Q: What does HSE06+D3 give for MnNbS3 [R32]?
A: The calculated minimum vertical gap between the valence and conduction bands is 0.85 eV and the volumetric mass density is 4.38 g cm⁻³.

Task: estimate the DFT (r2SCAN) result for VNiB2 [Pnma].
Answer: volumetric mass density 6.34 g cm⁻³, atomization energy per atom 5.89 eV atom⁻¹ and DOS(E_F) 0.569 per eV per atom

Task: estimate the DFT (PBE) result for half-Heusler GdAuPb.
Answer: magnetic moment per atom 0.00 μB per atom

Task: estimate the DFT (r2SCAN) result for Co2InSe3 [I-4m2].
Answer: volumetric mass density 5.54 g cm⁻³, energy relative to competing phases 59 meV/atom, atomization energy per atom 3.62 eV atom⁻¹ and DOS(E_F) 0.19 per eV per atom

Task: estimate the r2SCAN+rVV10 result for lead metagermanate [R-3].
Answer: G-modulus 32.5 GPa and elastic modulus (E) 79.3 GPa

Q: What does DFT (r2SCAN) give for ordered K0.75Na0.25H [Pm-3m]?
A: The volumetric mass density is 1.45 g cm⁻³, the energy relative to competing phases is 39 meV/atom and the atomization energy per atom is 1.87 eV atom⁻¹.

Task: estimate the DFT (PBE) result for La3Pd3Bi4 [I-43d].
Answer: volumetric mass density 9.66 g cm⁻³, energy relative to competing phases 23 meV/atom, atomization energy per atom 4.26 eV atom⁻¹ and DOS(E_F) 0.77 per eV per atom

Q: What does DFT (r2SCAN) give for ErPt2B [P6_222]?
A: The E_f is -1.12 eV atom⁻¹.